First-principles data

Task: estimate the EOM-CCSD result for tetragonal cesium potassium sulfide (CsKS) (P4/nmm, tetragonal).
Answer: average optical absorption energy of the F center from EOM-CCSD 2.58 eV, EOM-CCSD excitation energy of the lowest F-center sub-band 2.47 eV and F-band splitting from EOM-CCSD 0.18 eV